Calculated properties

Crystal	Case	Theory	Remark	Result
bare monoclinic ZrO2(-111)	F atom (bonded to C, and to Zr of the surface; one of 2 alike) of intact adsorbed octafluorocyclobutane, coverage 0.75 per nm²	HSE06 ΔSCF on r2SCAN+rVV10 geometries	its lab check passed, but had no case like this	core-level F 1s binding energy (from the vacuum level of the adsorbate-free surface, calibrated to one measured line) 694.19 eV
fluorinated (001)-oriented m-HfO2 slab with 7.6 bridge-bonded F atoms per nm²	F atom (bonded to N; one of 3 alike) of intact adsorbed NF3, θ = 0.95 nm⁻²	r2SCAN ΔSCF on r2SCAN+rVV10 geometries	its lab check passed, but had no case like this; one of several forms of this termination; the surface is metastable, as it has a lower form; at best metastable, as a reacted form is lower; less sure, as electrons probably drifted into a level that the hole pulls down	core-level F 1s binding energy (from the vacuum level of the adsorbate-free surface, calibrated to one measured line) 694.27 eV
bare TiSi2 (001) substrate (C54 phase)	F atom (bonded to Ti of the surface) of reacted CF2 (split into CF (on Si and Ti) and F (on Ti)), θ = 0.64 nm⁻²	r2SCAN ΔSCF on r2SCAN+rVV10 geometries	its lab check passed, but had no case like this; the thin slab distorts; the surface is metastable, as it has a lower form; other products may be lower	core-level F 1s binding energy (from the Fermi level, calibrated to one measured line) 683.78 eV
a-Al2O3/bixbyite In2O3(001)	added F atom (bonded to 1 Al at 1.73 Å; 1.4 Å into the amorphous Al2O3 from the interface) at an O vacancy with added F (charge +1; 1.4 Å into the amorphous Al2O3 from the interface) in a stack	HSE06 ΔSCF	atoms' shifts narrowly missed their lab check; one small model of the interface	core-level F 1s binding energy (from the valence band maximum of bixbyite In2O3, calibrated to one measured line) 682.69 eV
clean (110) surface of InP	F atom (in F5W; bonded to W; F-W 1.90 Å; one of 4 alike) of the adsorbed product of the step WF6 → WF5* + F*, θ = 0.68 nm⁻²	PBEsol ΔSCF on r2SCAN+rVV10 geometries	its lab check passed, but had no case like this; the product may have lower forms; less sure, as electrons probably drifted into a level that the hole pulls down	core-level F 1s binding energy (from the vacuum level of the adsorbate-free surface, calibrated to one measured line) 690.15 eV
clean Al(111) surface	F atom (in F4Mo; bonded to Mo) of reacted MoF6 (split into F4Mo (on Al) and 2 × F (on Al)), θ = 0.91 nm⁻²	PBEsol ΔSCF on r2SCAN+rVV10 geometries	its lab check passed, but had no case like this; other products may be lower	core-level F 1s binding energy (from the Fermi level, calibrated to one measured line) 683.84 eV
bare GaAs(110)	F atom (bonded to As of the surface) of reacted XeF2 (split into Xe (with no bond to the surface), F (on Ga) and F (on As)), coverage 0.74 per nm²	r2SCAN ΔSCF on r2SCAN+rVV10 geometries	its lab check passed, but had no case like this; other products may be lower	core-level F 1s binding energy (from the vacuum level of the adsorbate-free surface, calibrated to one measured line) 689.37 eV
bare β-Si3N4(0001)	F atom (in F3W; bonded to W; one of 2 alike) of the adsorbed product of the step WF5* → WF4* + F* (earlier: WF6 dissociates at its bond to F), coverage 0.67 per nm²	PBEsol ΔSCF on r2SCAN+rVV10 geometries	its lab check passed, but had no case like this; the surface is metastable, as it has a lower form; the product may have lower forms; less sure, as electrons probably drifted into a level that the hole pulls down	core-level F 1s binding energy (from the vacuum level of the adsorbate-free surface, calibrated to one measured line) 689.80 eV
Al2O3 on InGaZnO4 (both amorphous)	added F atom (bonded to 1 Al at 1.76 Å and 1 In at 2.28 Å with an angle of 134°; 0.4 Å into the amorphous Al2O3 from the interface) at an O vacancy with added H and F (charge +2; 0.1 Å into the amorphous Al2O3 from the interface) in a stack	HSE06 ΔSCF	atoms' shifts narrowly missed their lab check; one small model of the interface; includes a wider rearrangement of the stack	core-level F 1s binding energy (on a scale that puts the mean O 1s line of the amorphous Al2O3 at 531 eV, calibrated to one measured line of each element) 686.76 eV
Si(100)(2×1) with 0.5 ML OH and 0.5 ML H paired on each dimer, with OH confined to one side of the row	F atom (in F2Si; bonded to Si; one of 2 alike) of reacted SiF2 (turned into F2HOSi (with OH from the slab, on Si)), θ = 0.85 nm⁻²	PBEsol ΔSCF on r2SCAN+rVV10 geometries	its lab check passed, but had no case like this; the surface is metastable, as it has a lower form; other products may be lower	core-level F 1s binding energy (from the vacuum level of the adsorbate-free surface, calibrated to one measured line) 690.66 eV
(0001) face of alpha-phase Al2O3, fluorinated to 15.3 bridging F per nm²	surface F atom (bonded to C of the adsorbate; 1.7 Å above the adsorbate-free surface's top heavy atom) beside reacted CH2 (turned into CH2F (with F from the slab, on Al)), θ = 0.73 nm⁻²	r2SCAN ΔSCF on r2SCAN+rVV10 geometries	its lab check passed, but had no case like this; other products may be lower	core-level F 1s binding energy (from the vacuum level of the adsorbate-free surface, calibrated to one measured line) 691.63 eV
bare bixbyite In2O3(111)	F atom (bonded to In of the surface) of reacted ClF3 (split into ClF2 (on In and O) and F (on In)), coverage 0.56 per nm²	r2SCAN ΔSCF on r2SCAN+rVV10 geometries	its lab check passed, but had no case like this; other products may be lower	core-level F 1s binding energy (from the vacuum level of the adsorbate-free surface, calibrated to one measured line) 688.94 eV
dimer-reconstructed Si0.5Ge0.5(100) bearing OH on Si and H on Ge in all dimers, in an alternating left-right pattern along the row	F atom (bonded to B; one of 3 alike) of intact adsorbed BF3, θ = 0.82 nm⁻²	PBEsol ΔSCF on r2SCAN+rVV10 geometries	its lab check passed, but had no case like this; one random arrangement of the alloy	core-level F 1s binding energy (from the vacuum level of the adsorbate-free surface, calibrated to one measured line) 690.58 eV
bare, unpassivated (101) surface of the anatase polymorph of TiO2	F atom (bonded to Ti of the surface; F-surface Ti 1.75 Å) of reacted XeF2 (split into Xe (with no bond to the surface) and 2 × F (on Ti)), θ = 0.86 nm⁻²	HSE06 ΔSCF on r2SCAN+rVV10 geometries	its lab check passed, but had no case like this; other products may be lower	core-level F 1s binding energy (from the vacuum level of the adsorbate-free surface, calibrated to one measured line) 689.72 eV
(101) surface of α-cristobalite SiO2 with a single-silanol density of 4.9 nm⁻²	F atom (in F4HO2W; bonded to W; accepting 2 H bonds from O; one of 4 alike) of the adsorbed product of the step O-WF5* + H2O2 → O-WF4(OOH)* + HF (earlier: WF6 binds at O-H and loses F as HF), θ = 0.61 nm⁻²	r2SCAN ΔSCF on r2SCAN+rVV10 geometries	its lab check passed, but had no case like this; the product may have lower forms	core-level F 1s binding energy (from the vacuum level of the adsorbate-free surface, calibrated to one measured line) 691.37 eV
AlN(0001), with three F for every four top Al atoms	surface F atom (bonded to Al; 0.1 Å below the adsorbate-free surface's top heavy atom; F-Al 1.68 Å) beside intact adsorbed HCl, coverage 1.00 per nm²	r2SCAN ΔSCF on r2SCAN+rVV10 geometries	its lab check passed, but had no case like this; the slab has an unscreened polarization field; the slab's own field lowers the top's lines by roughly 0.55 eV against the substrate's; at best metastable, as a reacted form is lower; a bond of the surface opens	core-level F 1s binding energy (from the vacuum level of the adsorbate-free surface, calibrated to one measured line) 690.85 eV